DFT results

compound, space group, theory, ΔH_f [eV per atom]
Cu5 F8, "C2/m, no. 12", r2SCAN+U, -1.62
I7 Np1 Rb4, "C2/m, no. 12", r2SCAN+U, -1.60
In5 La2 Pd4, "Fmmm, no. 69", r²SCAN, -0.68
LaZnAs2, P4/nmm, r²SCAN, -0.91
Pd5 Sc4 Zr1, "P4/mmm, no. 123", r²SCAN, -0.84
Ga4 La3 Zn7, "C2/m, no. 12", r²SCAN, -0.48
In3 La12 Sc1, "P4/mmm, no. 123", r²SCAN, -0.27
CsRb2Cu2Cl6, C2/m, r2SCAN+rVV10, -1.57